Ta5Ga2Si [Fmmm], neutral Ga-on-Si antisite, 32-atom cell, from the pure elements by BEEF-vdW (remark: doubtful: it includes the strain energy of another functional's geometry) -> E_f 1.01 eV
Ni3Pt2Co [P3m1] by DFT (r2SCAN) (remark: without LO-TO splitting) -> ω_max(Γ) 263 cm⁻¹
LiO [C2/m], Mg substituting for Li (Mg(Li)), x_Mg = 4.17% by DFT-PBEsol -> net magnetic moment of the simulation cell (spin only) 1 μB, maximum site-projected spin moment 0.426 μB
LaAu3Al3 [Pmmn], (100) surface, 8.8 Å film by HSE12 -> calculated E_gap 0.00 eV
Pb5Mg2S5Se2 [Cm] by DFT (r2SCAN) -> lattice parameter a 7.100 Å, lattice parameter b 4.099 Å, unit cell dimension c 24.00 Å
Sn2Ag2Ba [I4/mmm], (100) surface, 4.8 Å thick by MS-B86bl (remark: doubtful: it includes the strain energy of another functional's geometry) -> E_surf 0.65 J m-2
wurtzite-stannite Cu2MgSiSe4, Pb substituting for Si (Pb(Si)), sublattice concentration 1/4 by hybrid DFT (HSE06) -> substitutional energy 1.33 eV
AlPtMo5Ti [Pmm2], neutral Pt vacancy defect (v(Pt)), cell size N_atoms = 32 by OFR2 -> electronic DOS in a window of about ±0.4 eV centered on the Fermi energy 0.942 states/eV per atom
VNi [Pnma], Nb substituting for V (10-fold site), 1 in 16 by hybrid DFT (HSE06) -> substitutional energy 0.00 eV
InRu2Ta [P4/mmm], (110) surface, 6.7 Å thick by DFT (r2SCAN) -> E_vac − E_F 4.63 eV
Ni5Ru [Pmmn], (010) surface, 3.7 Å thick by HISS -> electronic DOS in a window of about ±0.2 eV centered on the Fermi energy 0.160 states/eV per atom, spin polarization ratio near the Fermi energy -26.17 %, maximum site-projected spin moment 2.032 μB
stannite CdCu2SiTe4 [I-42m], Cl substituting for Te (Cl(Te)), sublattice concentration 1/16 by r2SCAN+D3(BJ) -> net magnetic moment of the simulation cell (spin only) 1 μB, maximum site-projected spin moment 0.298 μB
Zn2CuRu [Fm-3m] by DFT-PBEsol (remark: without LO-TO splitting) -> ω_max(Γ) 232 cm⁻¹
RuPtO4 [P21/c], neutral O vacancy (next to 2 Pt and 1 Ru), 24-atom cell, from the pure elements by hybrid DFT (HSE06) (remark: doubtful: it includes the strain energy of another functional's geometry) -> E_f 2.81 eV
SrZn2P2 [I4/mmm], Al substituting for Zn, 1 in 10 by r2SCAN+SOC -> substitutional energy 0.34 eV
RuK2O2F4 [C2/m], Cl substituting for O (Cl(O)), sublattice concentration 1/8 by HSE12 -> calculated widest band gap in the vicinity of the Fermi level 3.250 eV, calculated ε(lowest unoccupied) − ε(highest occupied) 3.250 eV, net magnetic moment of the simulation cell (spin only) 3 μB, maximum site-projected spin moment 1.907 μB
Mg2BaP2O8 [P-3] by HISS -> calculated E_g^dir 7.583 eV
Sn2MnBa3O9 [P-3m1], neutral antisite Mn on the Sn sublattice (Mn(Sn)), cell size N_atoms = 30 by DD-r2SCANH -> calculated widest band gap in the vicinity of the Fermi level 1.003 eV, calculated ε(lowest unoccupied) − ε(highest occupied) 1.003 eV, net magnetic moment of the simulation cell (spin only) 9 μB, maximum site-projected spin moment 3.023 μB
Ir2Ti2Mg [P4/mbm] by DFT-PBEsol -> ΔH_f -0.64 eV atom⁻¹
Hf3ZrSSe7 [P3m1], Sb substituting for Se (site 7 of 7), 1 in 21 by r2SCAN+D3(BJ) -> lattice parameter a 3.743 Å, unit cell dimension c 24.58 Å, mean distance between the dopant and its 3 nearest neighbours 2.883 Å, ΔV_atom/V_atom -0.256 %
Al4PtIr3 [P4/mmm], (110) surface, 10.3 Å thick by MS-PBEl -> electronic DOS in a window of about ±0.2 eV centered on the Fermi energy 0.457 states/eV per atom
Ni4PdLa [Cmmm], neutral Ni vacancy defect (v(Ni)) (11-fold site), supercell size: 36 atoms, reference: pure elements by DFT-PBEsol -> E_f 0.91 eV
SnW2TaS8 [Imm2], neutral interstitial Li (Li(i)), supercell size: 24 atoms, reference: pure elements by DFT (LDA) (remark: doubtful: it includes the strain energy of another functional's geometry) -> E_f -1.93 eV
Ni7W [P-6m2], neutral antisite W on the Ni sublattice (W(Ni)) (site 3 of 3), cell size N_atoms = 24 by r2SCAN+SOC (remark: doubtful: the average over energy may be far from the value at the Fermi level itself, and can even change the other way) -> electronic DOS in a window of about ±0.4 eV centered on the Fermi energy 1.121 states/eV per atom
AgBaSF [P4/nmm], (100) surface, 12.6 Å thick by HISS -> calculated E_g^dir 2.773 eV
Ga2HgS2Se2 [C2] by DFT (r2SCAN) -> ΔH_f -0.65 eV atom⁻¹
Hf2Ta2S3Se5 [Pm], sheet, 2 layers by r2SCAN+D3(BJ) -> electronic DOS in a window of about ±0.2 eV centered on the Fermi energy 0.363 states/eV per atom
ZrSeTe [P2_1/m], two-dimensional crystal, N = 2 layers by HSE06+D3(BJ) -> E_vac − E_VBM 5.23 eV
chalcopyrite AlAgS2 [I-42d], Ir substituting for Al (Ir(Al)), sublattice concentration 1/8 by DFT (r2SCAN) -> net magnetic moment of the simulation cell (spin only) 2 μB, maximum site-projected spin moment 0.966 μB
Al4NiPtIr2 [P4mm], Zn substituting for Ir (Zn(Ir)) (8-fold site), sublattice concentration 1/8 by hybrid DFT (HSE06) -> electronic DOS in a window of about ±0.4 eV centered on the Fermi energy 0.226 states/eV per atom
NiCoFe5Mn [Immm], neutral interstitial H (H(i)), supercell size: 32 atoms, reference: pure elements by r2SCAN+rVV10 (remark: doubtful: it includes the strain energy of another functional's geometry) -> E_f 0.34 eV
InCu4 [C2/c] by hybrid DFT (HSE06) -> electronic DOS in a window of about ±0.4 eV centered on the Fermi energy 0.232 states/eV per atom